DFT results

With r2SCAN, we obtain for Rb3LaF6 [P21/c] a magnetic moment of 0.00 μB per atom. With isotropic Eliashberg theory in PBEsol, we obtain for InSb2Te4 [R-3m] a superconducting critical temperature Tc from the isotropic Eliashberg equations of 4.8 K.